Computed values

Q: What does HSE give for Au2CaSr4O8 (I4/mmm)?
A: The electronic permittivity is 4.09, the refractive index is 2.02, the birefringence is 0.146, the reflectance below the gap is 0.115 and the electronic polarisability is 26.6 Å³ per formula unit.

Task: estimate the r²SCAN result for LaCr4Se8 (R-3m) (at 600 K).
Answer: cubic forces at classical thermal displacements percent of harmonic 27, four phonon percent of heat carrying phonons scattering 12 and tunnelling percent of conductivity 11